Simulation summary

low-density a-InGaZnO4 model with ρ = 5.24 g·cm⁻³, O atom (bonded to 2 In, 1 Ga and 1 Zn; 3.97 Å from the defect) at an O vacancy (charge 0; the missing O was bonded to 2 Ga and 2 Zn; nearest metals Ga at 1.5 Å, Ga at 1.6 Å, Zn at 2.5 Å, Zn at 3.3 Å and Zn at 3.6 Å)
functional: DFT (r2SCAN)
remark: such values missed their lab check; a learned potential made the glass
C_Q(¹⁷O): 2.98 MHz
quadrupole asymmetry parameter η: 0.46